Formula; Space group; System; Method; Remark; Result
P2Te3; C2/m; -; r2SCAN+D3(BJ); -; volume per atom 25.8 Å³/atom
ZrSc3N4; Pm-3m, No. 221; neutral Sc vacancy defect, 32 atoms per supercell, pure elements as reference; rev-vdW-DF2; doubtful: it includes the strain energy of another functional's geometry; ΔEf 6.10 eV
Y3Cu; P4/mmm, No. 123; -; r2SCAN; -; volume per atom 27.2 Å³/atom
Ti3In2; R-3m; -; PBEsol; -; net magnetization 0.25 μB per atom
Co2NiIr2Al5; Cm; -; HSE06; -; ΔHf -0.86 eV atom⁻¹
Zr4FeGa (1 1 0); P4/mcc, No. 124; 4.6 Å slab; r2SCAN; -; work function 3.39 eV
Fe2AlGe; P4/mmm; neutral Fe-on-Al antisite, 32-atom cell; MS-B86bl; -; "density of states within about 0.4 eV of the Fermi energy 0.721 states/eV per atom; degree of spin polarisation around EF 0.96 %; highest spin magnetic moment among all atomic sites 2.370 Bohr magnetons"
La2Fe2Al2C (0 1 0); C2/m, No. 12; 4.2 Å slab; HSE06; -; work function 3.25 eV